DFT results

With HSE06, we obtain for ordered Sr0.5Ca1.5Sn (Pmc2_1, No. 26) a theoretical energy band gap of 0.59 eV.
Calculations on BaCr2(P2O7)2 (P-1) with r2SCAN+U yield a bulk-to-shear modulus ratio of 1.16, a speed of longitudinal sound waves of 6.17 km s⁻¹, a transverse sound velocity of 3.91 km s⁻¹, an average speed of sound of 4.30 km s⁻¹, a Debye temperature of 542 K and a theoretical minimum κ_L of 1.4 W m-1 K-1.
With r2SCAN+rVV10, we obtain for C22H13BrO3 (P-1, No. 2) a Br 4p electron count per atom (filled states) of 5.0 and an occupied Br 4p band center relative to the valence band maximum of -2.31 eV.
With r2SCAN, we obtain for YSbO3 (R3m, No. 160) a rigidity modulus of 24.9 GPa, a modulus of elasticity in tension of 66.8 GPa, a Poisson coefficient of 0.34, a theoretical density of 4.84 g/cc, a bulk modulus B of 61.0 GPa and an elastic anisotropy (universal index) of 0.85.
Calculations on BaZr2N3 (Immm) with r2SCAN yield an average Bader volume per Ba atom of 23.6 Å3, an average Bader volume per Zr atom of 12.3 Å3 and an average Bader volume per N atom of 15.6 Å3.
With r2SCAN, we obtain for SrRh2Sn (P6_3/mmc, No. 194) an electric field gradient V_zz at Sr of -9.38 ×10²¹ V/m², an electric field gradient asymmetry η at the strontium nucleus of 0.00, an abs(C_Q) for Sr of 69.2 MHz, a highest ν_NQR(Sr) of 11.5 MHz, an electric field gradient V_zz at Rh of 4.71 ×10²¹ V/m² and an electric field gradient asymmetry η at the rhodium nucleus of 0.00.
Calculations on Mn2CrGa (P4/mmm) with r2SCAN yield a Mn–Cr nearest-neighbor distance of 2.65 Å and a Mn–Ga nearest-neighbor distance of 2.68 Å.
Calculations on pyrochlore Tm2Ru2O7 with r2SCAN yield an average volume per atom of 11.5 Å^3/atom.